Within HSE06, HfTiTaPd(1 1 0) surface in P4mm (film thickness 9.1 Å) is found to have a work function Φ of 4.12 eV.
Within PBEsol, Y3RhPd2InSn2(0 1 0) surface in Amm2 (film thickness 19.9 Å) (remark: doubtful) is found to have a density of states N(E) averaged over approximately E_F ± 0.2 eV of 0.496 states/eV per atom.